Simulation summary

[r2SCAN] TlScCr₂O₈ (P-3m1): principal EFG component Vzz at the Tl site = -9.62 ×10²¹ V/m², quadrupole asymmetry parameter for thallium = 0.00, principal EFG component Vzz at the Sc site = -1.09 ×10²¹ V/m², quadrupole asymmetry parameter for scandium = 0.00, magnitude of CQ(Sc) = 5.79 MHz, highest ν_NQR(Sc) = 1.24 MHz